Simulation summary

1. amorphous In-Ga oxide (In:Ga = 1:2), O atom (bonded to 2 In and 1 Ga; 3.03 Å from the defect) at interstitial H (charge +1; as a hydroxyl; nearest metals Ga at 2.5 Å, In at 2.6 Å, In at 2.6 Å, In at 2.9 Å and In at 2.9 Å): r2SCAN (remark: not checked against measurements; a learned potential made the glass; includes a lasting rearrangement of the glass; without the cell's charged background, about 0.2 eV higher per unit of positive charge; with the core hole its sign may differ) O 1s binding energy shift in the initial-state approximation, relative to the O mean in the pristine film 0.36 eV, initial-state O 1s core-level binding energy shift relative to the same atom in the defect-free structure 0.13 eV
2. Al diffusion along the coincidence interface of Cu(111) with β-Si3N4(0001), 9:1 surface unit cells, twist angle 0°, in-plane strain in Si₃N₄ of -0.3% and -0.3%: PBEsol (remark: the same calculation in r2SCAN missed its lab check; an idealized interface) segregation energy referenced to the solute's lowest-energy site in bulk Cu (negative values favor segregation) -0.22 eV